We ran transition-state theory on r2SCAN+rVV10 (no better than guessing on published processes) on the initial uptake of tetrakis(ethylmethylamido)hafnium with no inhibitor on TiC(100) (bare) versus OH-terminated a-SiO<sub>2</sub> at 4.1 per nm² (10 Pa precursor partial pressure) (remark: this method missed its lab check on sticking probabilities; first steps on ideal surfaces, not a film's selectivity; one patch of a glass that a learned potential made; the slab has a lower form; this approach missed its lab check on selectivity; uptake on SiO2 may be too high; uptake on TiC(100) may be too high) and found that its decades of uptake selectivity, TiC(100) over SiO<sub>2</sub>, at 150 °C is 0.0.